DFT results

Task: estimate the r2SCAN+rVV10 result for ordered ZrBr₀.₅Cl₂.₅ in Amm2.
Answer: density 3.36 g/cm³, energy above competing phases 6 meV/atom and cohesive energy 4.52 eV/atom

Task: estimate the r2SCAN result for Mn₂FePd₆Zn in I4̄m2.
Answer: density 9.96 g/cm³, cohesive energy 4.08 eV/atom and states at Fermi level 0.413 per eV per atom

Task: estimate the r2SCAN+rVV10 result for CsAgO in Cmcm.
Answer: density 4.92 g/cm³, energy above competing phases 49 meV/atom and cohesive energy 3.10 eV/atom
Experimentally, CsAgO (KAgO type, I-4) has a density of 5.1 g/cm³ (directly measured density).

Task: estimate the r2SCAN result for Y₂Be₂O₅ in C2/c.
Answer: density 4.99 g/cm³, energy above competing phases 77 meV/atom and cohesive energy 6.74 eV/atom